| Crystal | System | Method | Remark | Result |
|---|---|---|---|---|
| intact Ge–Si bond near the interface between SiO₂ and Ge(001) | layer: amorphous SiO₂, distance from interface 2: 0.2 Å, bonded atoms: 2 Ge + 1 O + 1 Si | HSE06 | one site in one model; one charge is only metastable; a lower state of another sort isn't counted; includes a wider rearrangement of the stack; the defect moves or rebonds away from this site; this method missed its lab check; includes rebonding | vertical transition level relative to the Ge valence band maximum, q = +1 → 0 0.35 eV; reorganization energy in the final charge state, q = +1 → 0 0.58 eV; mass-weighted atomic displacement on charge capture or emission, ΔQ (+1/0) 21.6 amu^½ Å |
| interstitial H near the interface of pseudomorphic Ge on Si(001) | 7.3 Å into the Ge from interface 1, bonded to 2 Ge at charge +1, bonded to 1 Ge at charge -1 | HSE06 | one site in one model; a metastable level; a charge may be bound only by the small cell; this method missed its lab check | vertical transition level relative to the Ge valence band maximum, q = 0 → +1 0.23 eV; reorganization energy in the final charge state, q = 0 → +1 0.02 eV; mass-weighted atomic displacement on charge capture or emission, ΔQ (+1/0) 0.9 amu^½ Å |